Calculated properties

When Fe4Pd5Au in P4/mmm is calculated with DFT-r2SCAN, the volume is 14.2 Å³ per atom.

We ran DFT-r2SCAN on MgAgAl4 in C2/m, monoclinic and found that its volume is 17.1 Å³ per atom.